1. BaYS2F (P4/mmm): r2SCAN+rVV10 (remark: without LO-TO splitting) highest zone-center phonon frequency 464 cm⁻¹
2. MnHfSb2O8 (Cmmm): r2SCAN+U (remark: without LO-TO splitting) highest zone-center phonon frequency 792 cm⁻¹